Within vdW-DF2, Au substituting for Ag in BaMg2AgZn (space group I4mm) (1 in 9) is found to have a N(E) within ~0.4 eV of EF of 0.642 states/eV per atom.
Within HISS+SOC, a neutral magnesium interstitial in Mg2Cd5ZnS8 (space group Cm, No. 8) (32-atom host supercell) is found to have a theoretical max. energy gap near EF of 1.720 eV and a theoretical E_LUMO − E_HOMO of 1.720 eV.
Within HSE06, a neutral Au vacancy (site 1 of 3) in PdAu3 (space group Pmm2) (32-atom cell, Pd-rich) (remark: doubtful: it includes the strain energy of another functional's geometry) is found to have a formation energy E_f of 0.69 eV.
Zinc substituting for nickel in RuCoNi (space group I4mm, No. 107) (1 of 9 replaced) was studied in PBEsol+DMFT, where its maximum PM-phase persistent d-shell moment equals 0.496 μ_B and its max. instantaneous d moment equals 1.568 μ_B.
WMn2 (space group P6_3/mmc, No. 194) was studied in r2SCAN (remark: doubtful: a missing or small moment may come from starting with too little spin, or none), where its formation enthalpy equals 0.20 eV/atom.
Within r²SCAN+rVV10, a neutral tungsten-on-selenium antisite (next to 3 W) in TaWSe4 (space group P-6m2, No. 187) (24-atom supercell, elemental reference states) is found to have a formation energy E_f of 5.51 eV.
a TaFeGe(10-10) slab (space group P-62m, No. 189) (21.4 Å thin film) was studied in SevenNet-0 (machine-learned potential), where its surface formation energy equals 2.22 J m-2.
Within SOGGA, LuNi (space group Pnma, No. 62) is found to have a N(E) within ~0.2 eV of EF of 0.637 states/eV per atom.